perovskite SrTiO3 with 2 Na for Sr and 1 O vacancy in 8 formula units, lowest arrangement found, stress-free, space group P1, pseudocubic axes a ≤ b ≤ c
functional: r2SCAN+rVV10
remark: this method missed its lab check; the cell is polar, so this may be a frozen ferroelectric's response; its symmetry isn't settled; its force constants are noisier than usual; omits the quantum motion that keeps real SrTiO3 non-polar
a-axis soft-mode frequency: 27 cm^-1
soft-mode frequency along the b axis: 92 cm^-1
polar soft-mode frequency ωSM along c: 122 cm^-1
soft-mode fraction of the ionic dielectric constant along a: 0.16
soft-mode share of the b-axis lattice permittivity: 0.43
ratio of the soft-mode dielectric strength to the ionic permittivity along c: 0.25

8-formula-unit CaTiO₃ perovskite supercell with 1 Zn substituted for Ti and 2 La for Ca, lowest-energy configuration found, zero stress, space group P1, pseudocubic axes with a ≤ b ≤ c
functional: PBEsol
remark: the same calculation in r2SCAN+rVV10 missed its lab check; the perovskite cell's tilts and polarity may come from its cation order; the cell is polar, so this may be a frozen ferroelectric's response
a-axis soft-mode frequency: 77 cm^-1
soft-mode frequency along the b axis: 102 cm^-1
polar soft-mode frequency ωSM along c: 125 cm^-1
soft-mode fraction of the ionic dielectric constant along a: 0.50
soft-mode share of the b-axis lattice permittivity: 0.11
ratio of the soft-mode dielectric strength to the ionic permittivity along c: 0.19

perovskite SrZrO3 with 1 La for Sr and 1 Li for Sr in 8 formula units, lowest arrangement found, stress-free, space group Pm, pseudocubic axes a ≤ b ≤ c
functional: r2SCAN+rVV10
remark: this method missed its lab check; the cell is polar, so this may be a frozen ferroelectric's response
a-axis soft-mode frequency: 92 cm^-1
soft-mode frequency along the b axis: 222 cm^-1
polar soft-mode frequency ωSM along c: 211 cm^-1
soft-mode fraction of the ionic dielectric constant along a: 0.21
soft-mode share of the b-axis lattice permittivity: 0.13
ratio of the soft-mode dielectric strength to the ionic permittivity along c: 0.15

8-formula-unit perovskite CaTiO₃ cell containing 1 Ga and 1 Ta in place of Ti atoms, lowest-energy configuration found, zero stress, space group P1, pseudocubic axes with a ≤ b ≤ c
functional: r2SCAN+rVV10
remark: this method missed its lab check; the cell is polar, so this may be a frozen ferroelectric's response
a-axis soft-mode frequency: 90 cm^-1
soft-mode frequency along the b axis: 58 cm^-1
polar soft-mode frequency ωSM along c: 121 cm^-1
soft-mode fraction of the ionic dielectric constant along a: 0.25
soft-mode share of the b-axis lattice permittivity: 0.75
ratio of the soft-mode dielectric strength to the ionic permittivity along c: 0.17